Simulation summary

Crystal	Space group	Functional	Volume [Å³ per atom]
GaAlS₃	#36	PET-OMAD-S+D3(BJ) (machine-learned potential)	18